1. monoclinic Ge4SnSiN8 [No. 6]: DFT-r2SCAN m_e* 0.27 m_e
2. monoclinic Sn2SSe3 [No. 11]: PBEsol+D3(BJ) (remark: doubtful) m_e* 0.33 m_e
3. Th2SiGeO8 [I-4m2]: DFT-r2SCAN m_e* 0.74 m_e
4. monoclinic MoV2O8 [No. 3]: DFT-r2SCAN m_e* 1.01 m_e
5. Bi5SbTe9 [Cm], sheet, 2 layers: PBE+D3(BJ) m_e* 0.08 m_e
6. rhombohedral Cd5SeTe4 [No. 160]: DFT-PBEsol (remark: doubtful: the gap is so narrow that the bands may be inverted) m_e* 0.03 m_e
7. Bi2Te2S [R-3m], sheet, 3 layers: PBE+D3(BJ) m_e* 0.08 m_e
8. tetragonal MgNa4Te2Cl2 [No. 139]: DFT-r2SCAN m_e* 0.37 m_e
9. triclinic Ag3LiC2O6 [No. 1]: DFT-PBEsol m_e* 0.96 m_e
10. 2H-WSSe [No. 186], 2D sheet, 1-layer slab: DFT (LDA) m_e* 0.66 m_e
11. monoclinic MoWS2Se2 [No. 8], 2D sheet, 3 ML: PBE+D3(BJ) (remark: doubtful) m_e* 0.79 m_e
12. cubic PbNi4Hf4Si3 [No. 215]: DFT-PBEsol m_e* 0.56 m_e
13. rhombohedral BiI3, 2D sheet, 1-layer slab: revTPSS m_e* 0.42 m_e
14. Sn2SeS3 [P1]: DFT (LDA) m_e* 0.21 m_e
15. Cs4Ag2SbBi [Amm2]: DFT (LDA) m_e* 0.20 m_e
16. cubic Cs4IBr3 [No. 229]: DFT-PBE m_e* 0.32 m_e
17. Al5P3As2 [R3m]: DFT-r2SCAN m_e* 0.32 m_e
18. Hg2ZnTe3 [Imm2]: DFT-r2SCAN (remark: doubtful: the gap is so narrow that the bands may be inverted) m_e* 0.02 m_e
19. rhombohedral HgSc3NaSb3As [No. 160]: vdW-DF-C09 m_e* 0.14 m_e
20. MnP2SnS6, 2D sheet: DFT-r2SCAN m_e* 1.48 m_e
21. monoclinic NbAlAs2Br2 [No. 6]: MS2 m_e* 0.52 m_e
22. monoclinic Pb3BaS2O10 [No. 8]: DFT-PBEsol m_e* 0.84 m_e
23. rhombohedral Bi2Te3 [No. 166], 2D sheet, 1-layer slab: PBE+D3(BJ) m_e* 0.09 m_e
24. orthorhombic TiHfSrBaO6 [No. 25]: DFT-PBEsol m_e* 0.63 m_e
25. orthorhombic WCu2S2Se2 [No. 42]: DFT (LDA) (remark: doubtful) m_e* 1.07 m_e
26. orthorhombic SrH4O3 [No. 26]: PBE+D3(BJ) m_e* 0.48 m_e
27. monoclinic MoW3S4Te2Se2 [No. 6]: r2SCAN+D3(BJ) m_e* 0.55 m_e
28. triclinic Zr3HfS8 [No. 1]: DFT-PBE m_e* 0.73 m_e
29. orthorhombic ZnCdMgS2O [No. 36]: DFT-PBE m_e* 0.19 m_e
30. AuBr [P42/ncm], sheet, 3 layers: PBE+D3(BJ) m_e* 0.65 m_e
31. hexagonal MoSeTe [No. 186]: optB88-vdW m_e* 0.50 m_e
32. BaSr2Si6N2O12 [P-3]: DFT-r2SCAN m_e* 0.50 m_e